r2SCAN+rVV10 gives a free-standing TiO2(100) thin film (rutile, P42/mnm, 6 cation layers) (2×2 cell, with 3 × (O replaced by 2 F) on each face per 54 Å² cell) (remark: not checked against measurements; these methods wrongly put other TiO2 phases below rutile) an energy relative to the bulk rutile (P42/mnm) phase and free HF and H2O at 0 K of -77.4 meV per cation.